Simulation summary

With r2SCAN with half a core hole, we obtain for an O atom (neighbours Ga at 1.88 Å (which has 3 O), In at 2.07 Å (5 O), In at 2.10 Å (6 O); 2.94 Å from the defect) at an O vacancy (charge 0; the missing O was bonded to 2 In, 1 Ga and 1 Zn; nearest metals Ga at 1.4 Å, In at 2.0 Å, In at 2.2 Å, Zn at 2.6 Å and Ga at 3.2 Å) in a-In–Ga–Zn–O with cation ratio In:Ga:Zn = 3:1:1 (1 eV broadening, energies calibrated against the measured ZnO peak) (remark: not checked against measurements; a learned potential made the glass; it may ionize in a larger cell) an O K-edge absorption cross section at the 1st of 2 peaks of 0.82 Mb and an O K-edge XAS intensity at the top of peak 2 of 2 (as a cross section) of 1.15 Mb.
With DFT-r2SCAN, we obtain for the hydrogen–phosphorus complex (Hᵢ–P_Te) in zinc-blende cadmium telluride (charge 0, atom: Cd with 1 P at 2.54 Å and 3 Te at 2.87 Å, 2.5 Å from the defect) a net Bader charge on Cd in the ground state of 0.61 e and a shift in the QTAIM atomic charge of Cd from its value in the defect-free crystal of 0.01 e.
Calculations on substitutional rhenium on the titanium site (ReTi) in tetragonal strontium titanate (space group I4/mcm, No. 140) (net magnetization 2 μB (q = +1), 3 μB (q = 0)) with DD-r2SCAN (remark: depends on the cell's size; may include a distortion of the host itself; such values missed their lab check) yield an E(q = +1, Req of q = 0) − E(q = +1, Req of q = +1) of 0.92 eV, a Huang–Rhys factor S for relaxation in charge state +1 from the geometry of charge state 0 of 17, an effective phonon energy at charge +1, +1/0 configuration coordinate of 45 meV, an E(q = 0, Req of q = +1) − E(q = 0, Req of q = 0) of 0.88 eV, a Huang–Rhys factor S for relaxation in charge state 0 from the geometry of charge state +1 of 16 and an effective phonon energy at charge 0, +1/0 configuration coordinate of 45 meV.
With LC-ωPBE-D3(BJ)/SMD//B3LYP-D4, we obtain for Zr–O bond cleavage in the zirconium silicate cluster model Zr(OH)₃–OSi(OH)₃ by aqueous H₂O₂ with the reagent's O–O bond left intact (3 additional explicit water molecules, 1 M etchant, pathway in which the metal first binds the incoming group) (remark: this method missed its lab check; the change with temperature is unreliable; the metal has fewer neighbors than in many solids, so may react far more easily than its film; the metal may hold too few waters; ωB97M-V's barriers on metals are below measured ones; forms with a further bridge, which can be much lower, were left out) a per-bond log10 TST rate (rate in s⁻¹) for 1 M etchant at T = 80 °C of 4.5.
Calculations on the molybdenum–magnesium complex (MoIn–MgIn) in cubic indium oxide (charge state +1, total spin 1/2, In sites with CN = 6 (avg. In–O 2.18 Å) and CN = 6 (avg. 2.19 Å), point group ≈ C1) with DFT-HSE06 yield a total indium spin population of 0.03 electrons, a total magnesium spin population of 0.00 electrons, a total molybdenum spin population of 0.82 electrons and a total oxygen spin population of 0.15 electrons.
With HSE06//r2SCAN+rVV10, we obtain for the reaction HF(g) → HF(surface, split or whole) on fluorinated α-Al2O3(0001), with 15.3 bridging F per nm², after adsorbing 2.9 HF per nm² (1.37 nm² cell) (remark: not checked against measurements; a rebuilt layer, which a real surface needn't reach) a mean reaction energy between zero coverage and this coverage of -0.57 eV and an interval-averaged reaction energy (coverage from 1.5/nm² to the current coverage) of -0.75 eV.
Calculations on the removal of one surface atom as SiH4(g) on initially unpassivated 4H-SiC(11-20) with 11.2 nm⁻² adsorbed H (periodic surface cell, 1.07 nm² in area) with RPBE//r2SCAN+rVV10 (remark: not checked against measurements; an upper bound) yield a lowest removal energy found among the sites, with any ligands supplied by the surface of 6.27 eV.
Calculations on interstitially incorporated Ge in amorphous ZrO₂ (in charge state +4, mean value across supercells) with DFT-r2SCAN (remark: a learned potential made the glass) yield a Bader charge of Ge at the start of migration of 2.48 e, a N↑ − N↓ in the initial state of migration of 0.0 μ_B, a shortest interatomic distance to Ge in the initial state of migration of 1.76 Å and a strain energy of the amorphous host at the initial state of the hop of 8.01 eV.